Computed values

With r²SCAN, we obtain for a Zn atom (neighbours O at 1.85, 1.90 and 1.93 Å; nearest metal Ga at 3.01 Å; 2.41 Å from the defect) at an O vacancy with one H 2.4 Å away (charge 0; as H on metal; the missing O was bonded to 2 In and 1 Zn; the metals nearest to the vacant site are In at 1.9 Å, In at 2.3 Å, Zn at 2.4 Å, In at 3.2 Å and Zn at 3.3 Å) in reduced-density amorphous InGaZnO4 (ρ = 5.53 g cm⁻³) (remark: not checked against measurements; a learned potential made the glass; the isotropic part lacks core polarization; this form is never the stable one in HSE06) an isotropic part of the ⁶⁷Zn hyperfine interaction of 1.8 MHz, a principal value of A(⁶⁷Zn) with the smallest magnitude of 0.1 MHz, a ⁶⁷Zn HFC tensor principal value of intermediate magnitude of 1.1 MHz and a ⁶⁷Zn hyperfine coupling A_zz (largest-magnitude principal value) of 4.3 MHz.